First-principles data

compound, system, theory, remark, "free energy of activation ΔG_act (25 °C, max. rise from reactants or any prior minimum) [kJ/mol]", log10 of the reaction rate per bond in 1/s from the Eyring equation at 25 °C with 1 M etchant
the aqueous oxidation of the Si-H bond of Si(SiH3)3-H (a cluster model of silicon) by H2O2, "no further explicit waters, etchant at 1 mol/L, one-step oxidation", ωB97M-V/C-PCM//B3LYP-D4, "this method missed its lab check; a closed shell was kept, though an open one is lower; B3LYP-D4 and ωB97M-V disagree, so the saddle may be misplaced; probably too high, as this functional overestimates saddles with a long O-O bond", 189.7, -20.4